r²SCAN run on Pt2Ge3 (space group P-4c2) finished: calculated band gap = 0.00 eV
HSE run on orthorhombic MgCd₂Te₃ (space group #44) finished: calculated band gap = 2.06 eV